- InTiTe2 (#160): r2SCAN+rVV10 ħω_p 1.20 eV, √⟨v_F²⟩ 3.56 ×10⁵ m/s, product of resistivity and mean free path 139 ×10⁻¹⁶ Ω m², min. plasma freq. 1.14 eV, Drude plasma energy (maximum over directions) 1.31 eV, product of resistivity and electron mean free path along the most favourable axis 126 ×10⁻¹⁶ Ω m²
- LaGa (#19): r2SCAN ħω_p 1.36 eV, √⟨v_F²⟩ 1.72 ×10⁵ m/s, product of resistivity and mean free path 49.6 ×10⁻¹⁶ Ω m², min. plasma freq. 0.99 eV, Drude plasma energy (maximum over directions) 1.64 eV, product of resistivity and electron mean free path along the most favourable axis 37.8 ×10⁻¹⁶ Ω m²